Calculated properties

At the HSE06 hybrid DFT level, SrLaAg2Ge2 in P-3m1 shows a computed E_gap of 0.00 eV.
At the r2SCAN meta-GGA level, Sn substituting for As (site 3 of 3) in Y2CoNi3As4 in C222 (1 in 12) shows an a-axis length of 5.861 angstrom, a lattice constant b of 5.865 angstrom, a unit-cell parameter c of 9.430 angstrom, an avg. dopant–NN distance (5 neighbors) of 2.540 angstrom and a volume change per atom of 1.900 %.